| compound | space group | functional | energy of mixing from In2Al2BP5 and In2Al2BAs5 in the Cm structure [meV/atom] |
|---|---|---|---|
| In2Al2BAs3P2 | #8 | DFT-PBEsol | 12.87 |